According to r2SCAN meta-GGA, a substitutional Rb impurity at the Sr site in B1 strontium oxide (1 in 16) has a ΔE_sub of 4.93 eV. According to HSE12, the (100) surface of LaCoNiP2 in I-4m2 (5.7 Å film) (remark: doubtful) has a net magnetic moment μ of 0.27 μB/atom. At the PET-OMat-S (machine-learned potential) level, the neutral Ni vacancy in PtNiAl2 in I-4m2 (36-atom cell, from the pure elements) shows an E_form of 1.19 eV. According to TM, a substitutional Pb impurity at the Ag site in chalcopyrite-type silver iron sulfide (1 in 16) (remark: doubtful: the moment doesn't fit the electron count, so bands are partly filled on this k-mesh) has a net spin magnetisation per cell of 0.659 μ_B and a largest local spin magnetic moment μ_spin of 3.249 μ_B. According to DFT (PBEsol), the (11-20) surface of Ru2Co3Ni2 in R3m (3.8 Å film) has a WF of 4.51 eV. At the r2SCAN meta-GGA level, a substitutional Zr impurity at the W site (next to 9 Al and 3 Cu) in W2AgCuAl8 in P312 (1 in 6) shows a ΔE_sub of -0.57 eV. According to rev-vdW-DF2, a substitutional Li impurity at the Ge site (site 2 of 4) in Sn3Ge4S3Se4 in Cm (1 in 12) (remark: doubtful: it includes the strain energy of another functional's geometry) has a ΔE_sub of -1.44 eV. According to DFT (PBEsol), Sr6AlGaO2 in Fm-3m has a mean atomic volume of 26.4 Å^3/atom. At the MS1 level, a substitutional Sb impurity at the Se site (site 1 of 6) in a sheet of WMo4S4Se6 (1 in 12) (remark: doubtful) shows an ionization potential of 5.58 eV. According to r2SCAN+D3(BJ), InGaNAs(11-20) in R3m (5.6 Å film) has a calculated energy gap of 0.49 eV. According to r2SCAN+D3(BJ), Sr8MgIn2(010) in Immm (9.6 Å film) has a WF of 2.50 eV. At the HSE06 hybrid DFT level, Ga4AlPSb4(100) in Imm2 (6.4 Å film) shows a calculated energy gap of 0.37 eV.